Calculated properties

Formula	Case	Theory	Remark	Result
thermal ALD cycle Ni(PF₃)₄ → purge → Si₂Cl₆ → purge → H₂ → purge for NiSi on the Ni/Si-terminated (111) surface of NiSi	doses: 10 Pa for 2 s then 100 Pa for 10 s then 100 Pa for 10 s, with 5 s purges	a mean-field microkinetic model on r2SCAN+rVV10//rev-vdW-DF2 (worse than guessing on published processes)	this model missed its lab check; no growth of NiSi; that may be false, as this functional puts deposition too far uphill	net growth per cycle of nickel at a deposition temperature of 400 °C 0.00 atoms/nm²; net growth per cycle of silicon at a deposition temperature of 400 °C 0.00 atoms/nm²
NiCl₂/purge/Si₂Cl₆/purge/H₂/purge thermal ALD cycle for Ni₂Si on δ-Ni₂Si(100) (Ni-terminated, axes ordered b < a < c)	doses: 10 Pa for 2 s then 100 Pa for 10 s then 100 Pa for 10 s, with 5 s purges	a mean-field microkinetic model on RPBE//rev-vdW-DF2 (worse than guessing on published processes)	this model missed its lab check; growth from the precursor alone may be false; self-limited growth, off the film's composition	net growth per cycle of nickel at a deposition temperature of 200 °C 3.2 atoms/nm²; net growth per cycle of silicon at a deposition temperature of 200 °C 0.00 atoms/nm²; net growth per cycle of nickel at a deposition temperature of 300 °C 2.7 atoms/nm²; net growth per cycle of silicon at a deposition temperature of 300 °C 0.00 atoms/nm²; net growth per cycle of nickel at a deposition temperature of 400 °C 2.2 atoms/nm²; net growth per cycle of silicon at a deposition temperature of 400 °C 0.00 atoms/nm²
thermal ALD of NiSi2 on Si-terminated NiSi2(111) from Ni(dmap)2, then Si2H6	doses: 10 Pa for 2 s then 100 Pa for 10 s, with 5 s purges, dmap: 1-dimethylamino-2-propoxide	a mean-field microkinetic model on r2SCAN+rVV10//rev-vdW-DF2 (worse than guessing on published processes)	this model missed its lab check; growth from the precursor alone may be false; the model has no sink for the precursor's carbon, so any that stays limits growth; saturation is unsure, as dense layers rebuild the surface; no growth of NiSi2, with solid SiO2 favoured; that may be false, as this functional puts deposition too far uphill; not yet steady	net growth per cycle of nickel at a deposition temperature of 300 °C 0.00 atoms/nm²; net growth per cycle of silicon at a deposition temperature of 300 °C 0.0094 atoms/nm²